{"formula": "amorphous phase of In-Ga-Zn-O with 3:2:1 cation stoichiometry", "case": "O atom (bonded to 1 In, 1 Ga and 1 Zn; 3.24 Å from the defect) at an O vacancy (charge 0; the missing O was bonded to 1 In, 1 Ga and 2 Zn; nearest metals In at 1.7 Å, Zn at 1.9 Å, Zn at 2.2 Å, Ga at 2.6 Å and In at 3.6 Å)", "xc": "HSE06 on r2SCAN geometries", "remark": "such values missed their lab check; a learned potential made the glass; includes a lasting rearrangement of the glass", "nuclear quadrupole coupling constant C_Q of ¹⁷O [MHz]": 4.72}
{"formula": "amorphous phase of In-Ga-Zn-O with 10:1:1 cation stoichiometry", "case": "O atom (bonded to 4 In at 2.09 to 2.33 Å), defect-free, quenched sample 5", "xc": "HSE06 on r2SCAN geometries", "remark": "such values missed their lab check; a learned potential made the glass", "nuclear quadrupole coupling constant C_Q of ¹⁷O [MHz]": -2.40}
{"formula": "clean Mo(110)", "case": "band of the twist of CH2 bonded to C and Ru (mixed with the rock of CH2 bonded to C and Ru; the lower in wavenumber of 2 such; one mode per cell) at the reacting site after the step Ru(dmbd)(CO)3 → Ru(dmbd)(CO)2* + CO* (dmbd = 2,3-dimethylbutadiene), 1.1 nm² cell", "xc": "r2SCAN+rVV10", "remark": "the product may have lower forms", "contrib. of named motion to band [%]": 54}
{"formula": "lone Sn ad-atom on Ti(0001)", "xc": "GGA-PBEsol", "remark": "the program warned about an electronic state", "shortest interatomic distance to Ti at the equilibrium adsorption site (lowest in energy) [Å]": 2.72, "Δz from the clean surface's topmost atom, at the most stable binding site [Å]": 2.18, "unsigned Hirshfeld spin moment of the adatom in its ground-state adsorption site [μ_B]": 0.01}
{"formula": "polar orthorhombic HfO2 (space group Pca2_1) with 3.12% of the cations replaced by Sc and 3.12% by P", "case": "stress-free, one quasi-random Hf30ScPO64 cell, single domain, axis 1 the long one and 3 along the polarization as counted from fluorite", "xc": "GGA-PBEsol", "remark": "not checked against measurements", "d33 piezoelectric coefficient [pm/V]": -1.3, "d31 piezoelectric coefficient [pm/V]": -3.7, "d32 piezoelectric coefficient [pm/V]": -2.2, "d15 piezoelectric coefficient [pm/V]": -2.8, "d24 piezoelectric coefficient [pm/V]": 7.9, "d33,f of a substrate-clamped film along the c axis [pm/V]": -3.26}
{"formula": "α-AlF3(01-12) at its sixfold site", "case": "reaction Al(NMe2)* + F* + HNMe2(g) → Al(NMe2)2* + HF(g) at a top Al atom (originally bonded to 6 F), 1.92 nm² cell", "xc": "ωB97M-V//r2SCAN+rVV10", "remark": "not checked against measurements; a state may be metastable", "reaction energy of ligand uptake [eV]": 1.19}
{"formula": "amorphous SiBCN containing 8 atomic percent hydrogen (modeled as Si28B24N54C8H10)", "case": "reaction B-N + CH3OH → B-OCH3 + H-N of one molecule with one B-N bond, at one 1.46 Å bond picked for a low transition state, with the attacked B bonded to 2 N and 1 C, and the leaving N to 1 B and 2 Si at angles of 109° and 114° to the bond", "xc": "rev-vdW-DF2 on r2SCAN+rVV10 geometries", "remark": "not checked against measurements; the glass is a bond-switching model; this glass's gap and easiest reactions may be those of defects", "reactant complex energy with respect to the isolated molecule and the empty glass [eV]": -0.72}
{"formula": "CdTe", "sg": "F-43m, #216", "case": "in biaxial tension in (111), equal strains in the plane, free along its normal", "xc": "r²SCAN", "εzz at εxx = εyy = 12% [%]": -7.9, "εzz at εxx = εyy = 14% [%]": -8.8}